When BiLi<sub>2</sub>NbO<sub>6</sub> (space group R-3) (under an applied pressure of 2 GPa) is calculated with PBE, the a is 5.238 Å, the unit-cell parameter c is 14.38 Å, the density ρ is 6.006 g/cm3 and the average nearest-neighbour interatomic distance is 1.970 Å.

We ran PBE on C<sub>2</sub>Sc<sub>3</sub>Tl<sub>2</sub>V<sub>3</sub> (space group P-4m2) (-1% (110) biaxial strain) and found that its a is 4.338 Å, its unit-cell parameter c is 8.486 Å, its density ρ is 7.493 g/cm3, its average nearest-neighbour interatomic distance is 2.294 Å, its shortest bond length from Sc to its first coordination sphere is 2.169 Å and its d<sub>max</sub> from Sc to its first coordination shell is 2.225 Å.

When W3MoS2Te6 (space group Pm) (at 1 GPa) is calculated with PBE+D3(BJ), the a is 6.236 Å, the lattice constant b is 3.356 Å, the unit-cell parameter c is 12.93 Å, the density ρ is 9.068 g/cm3, the average nearest-neighbour interatomic distance is 2.582 Å and the shortest bond length from S to its first coordination sphere is 2.387 Å.

When LiMoP2O8 (space group P21/c) (-1.5% uniaxial strain along [100]) is calculated with PBE, the a is 4.996 Å, the lattice constant b is 8.397 Å, the unit-cell parameter c is 8.100 Å, the density ρ is 3.273 g/cm3, the average nearest-neighbour interatomic distance is 1.591 Å and the shortest bond length from O to its first coordination sphere is 1.481 Å.